First-principles data

1. cubic Bi1 K2 O6 Ru1 (Fm-3m, no. 225): PBEsol+SOC density of states within about 0.2 eV of the Fermi level 0.549 states/eV per atom, largest spin moment on one atom 0.584 μB, largest orbital moment on one atom, in size 0.093 μB
2. monoclinic H2 Rb1 Si1 (C2, no. 5): r2SCAN+D3(BJ)-ATM static permittivity 5.3
3. CdNbNi2 (P4/mmm), on the lattice of CdNbPt2: BEEF-vdW density of states within about 0.2 eV of the Fermi level 0.847 states/eV per atom
4. cubic Ag1 Ca2 Sn1 (Fm-3m, no. 225): r²SCAN density of states within about 0.2 eV of the Fermi level 0.404 states/eV per atom, mean Fermi velocity 5.884 10⁵ m/s, shear modulus (Hill average) 19.24 GPa, Young's modulus (Hill average) 50.31 GPa, elastic constant C11 53.69 GPa, elastic constant C12 38.53 GPa